r²SCAN predicts that Rh3CuH (space group P-3m1) (remark: the magnetic order is undecided) has a maximum local moment m_max of 0.27 Bohr magnetons, a saturation magnetisation μ_0M_s of 0.12 T, a modulus of the electron spin polarization P(EF) of 12 % and a magnetic energy difference ΔE = E_other − EFM (lowest-energy other order) of 2 meV per magnetic atom.
r²SCAN predicts that the (310) surface of Sc4TiN4 (space group I4/m) has an E_vac − EF of 2.39 eV.
r²SCAN gives Sc2O(01-11) surface (space group P-3m1) (remark: on (01−11), with the saddle 0.04 eV below the gas) a r²SCAN barrier height Eb for dissociative chemisorption of gaseous H2 of 0 eV.
HSE06, as a correction to r²SCAN+rVV10 gives Pb2UO5(100) surface (space group P2/c) (against: water) a HSE06 ionization potential of 5.88 eV and a HSE06 electron affinity of 2.83 eV.
r²SCAN predicts that NaGdAg6V8O8F32 (space group P1) has a cell volume per atom of 12.9 Å³ per atom.
r²SCAN+rVV10 gives a neutral barium vacancy in Ba2PdH4 (space group Pnma) a total magnetic moment change ΔM upon vacancy formation of 0.00 Bohr magnetons.
HSE predicts that Cs2Sb2TeS3 (space group P-1) has a calculated minimum direct band gap of 2.08 eV and a calculated band gap with SOC of 2.01 eV.
r²SCAN predicts that Mn3CoN (space group Pm-3m) has a magnetic moment of 2.46 Bohr magnetons per atom.